Computed values

[derived from Berry phases for the Born charges (r2SCAN+U)] trigonal Mg2VO3 in No. 164: largest principal Born charge of V = 1.89 e
[r2SCAN+U] tetragonal Mg30FeVO32 in No. 123 (remark: the magnetic order is undecided): largest atomic moment = 3.45 μB, magnetisation = 0.14 T, lead of parallel spins over the best other order = 0.0 meV per magnetic atom
[TASK] β-GeS2 in P21/c: calculated excess of the least direct gap over the band gap in TASK = 0.00 eV
[r²SCAN] tetragonal NaAgGa6 in No. 123: volume = 19.9 Å³/atom
[r²SCAN] La2Hf2O7 pyrochlore (remark: without LO-TO splitting): highest zone-center phonon frequency = 758 cm-1; vs lab value: highest zone-centre phonon = 755 cm⁻¹ (pyrochlore, powder, highest Raman-active mode, F2g, Raman spectroscopy)
[r²SCAN] hexagonal Ti5Sn3(11-22) surface in No. 193: work function = 4.04 eV
[GGA-PBEsol] orthorhombic BaGe2O5 in No. 64: shear modulus = 59 GPa, Young's modulus = 150 GPa
[r2SCAN+rVV10] rhombohedral Sb2TeS2(11-20) surface in No. 160: surface energy = 0.44 J/m2
[Boltzmann equation in r2SCAN] Mg2ZnTe3 in Cc: mean lattice thermal conductivity at 300 K by the Boltzmann equation in r2SCAN = 10.68 W/(m K), lattice thermal conductivity in its worst direction at 300 K by the Boltzmann equation in r2SCAN = 10.15 W/(m K), ratio of the best direction's lattice thermal conductivity to the worst's at 300 K by the Boltzmann equation in r2SCAN = 1.12, mean width of the phonons, as a share of their frequency, at 300 K by the Boltzmann equation in r2SCAN = 0.92 %
[G0W0 from r2SCAN (with r2SCAN's spin-orbit coupling added)] orthorhombic InAlN2 in No. 33: calculated least direct gap by G0W0 with spin-orbit coupling = 3.08 eV, calculated excess of the least direct gap over the band gap by G0W0 with spin-orbit coupling = 0.00 eV
[r²SCAN] chalcopyrite CdSnP2 in I-42d, (001) surface (remark: may be polar): surface energy = 0.80 J/m2
[r²SCAN] tetragonal La2CoSb4(112) surface in No. 115: surface energy = 0.81 J/m2
[r²SCAN] delta′-Ti2N: resistivity at 300 K of a square wire 8 nm wide in r2SCAN, with any correction for spin-orbit coupling = 50.6 μΩ cm, Drude lifetime of the electrons at 300 K in r2SCAN, with any correction for spin-orbit coupling = 13.4 fs, phonon-limited resistivity at 77 K by Ziman's formula in r2SCAN, with any correction for spin-orbit coupling = 3.97 μΩ cm, plasma energy in r2SCAN, with any correction for spin-orbit coupling = 3.09 eV, rise of the phonon-limited resistivity with temperature at 300 K in r2SCAN, with any correction for spin-orbit coupling = 0.418 % per K, ratio of the highest to the lowest resistivity by direction in r2SCAN, with any correction for spin-orbit coupling = 1.30
[r²SCAN] hexagonal LiBa2Cu in No. 194: resistivity at 300 K of a square wire 8 nm wide in r2SCAN, with any correction for spin-orbit coupling = 86.5 μΩ cm, Drude lifetime of the electrons at 300 K in r2SCAN, with any correction for spin-orbit coupling = 17.1 fs, phonon-limited resistivity at 77 K by Ziman's formula in r2SCAN, with any correction for spin-orbit coupling = 13.89 μΩ cm, plasma energy in r2SCAN = 2.13 eV, rise of the phonon-limited resistivity with temperature at 300 K in r2SCAN, with any correction for spin-orbit coupling = 0.345 % per K, ratio of the highest to the lowest resistivity by direction in r2SCAN, with any correction for spin-orbit coupling = 1.00
[r2SCAN+rVV10] hexagonal Sc2O2S(21-30) surface in No. 194: surface energy = 1.35 J/m2
[r2SCAN with independent particles and r2SCANh's gap, where absorption reaches 1 per μm] stannite Cu2ZnSiTe4 in No. 121, gap: own, wavelength: 589, thickness: 500 (remark: by direct transitions alone, 0.18 eV above the indirect gap): photon energy at which absorption reaches 1 per μm = 1.24 eV
[r²SCAN] trigonal NdHfSbO6 in No. 149: lattice thermal conductivity in its best direction at 300 K by the Boltzmann equation in r2SCAN = 7.69 W/(m K)
[r²SCAN] monoclinic TlDy3Te2 in No. 12: bulk modulus = 58 GPa
[DD-r2SCANH] calcium ferrite-type CaAl2O4 in No. 62: calculated band gap = 8.43 eV
[r²SCAN] monoclinic CsCuHfTe3 in No. 11: formation energy = -0.94 eV/atom
[r²SCAN] cubic ScCu4In in No. 216: density = 7.97 g/cm³, cohesive energy = 3.97 eV/atom, states at Fermi level = 0.067 per eV per atom
[r²SCAN] orthorhombic HfFeAl(100) surface in No. 38: surface energy = 1.94 J/m2
[r2SCAN+U] orthorhombic NbV3O8 in No. 65: formation energy = -2.64 eV/atom
[r²SCAN] cubic TaGe(110) surface in No. 198: surface energy = 1.84 J/m2
[r²SCAN] cubic Sc3MgN(110) surface in No. 221: work function = 3.55 eV
[PBEsol, harmonic] monoclinic LiVO3 in No. 15: lowest optical phonon at Γ (negative if imaginary) by PBEsol = -41 cm⁻¹, highest phonon at Γ without the LO shift by PBEsol = 989 cm⁻¹, lowest phonon among the waves that double the cell (negative if imaginary) by PBEsol = -45 cm⁻¹, most imaginary phonon (negative, or 0 if there is none) by PBEsol = -45 cm⁻¹, top of the phonon spectrum by PBEsol = 1028 cm⁻¹
[r2SCAN, with independent particles] monoclinic RbCr3S5 in No. 12, gap: own, wavelength: 365, period: 100, width: 30, height: 150: film's refractive index n at 365 nm = 2.79, film's extinction coefficient k at 365 nm = 1.29
[r²SCAN] tetragonal VAl in No. 123: calculated band gap = 0.00 eV
[r²SCAN] L21 ScAg2In: density = 8.14 g/cm³, energy above competing phases = -34 meV/atom, cohesive energy = 3.37 eV/atom, states at Fermi level = 0.38 per eV per atom
[r²SCAN] Mn3Rh13 in Amm2: bulk modulus = 231 GPa
[TASK] triclinic Ca4HfN4 in No. 2: calculated excess of the least direct gap over the band gap in TASK = 0.08 eV
[r2SCAN+rVV10] monoclinic AsTeSe3 in No. 11: formation energy = 0.05 eV/atom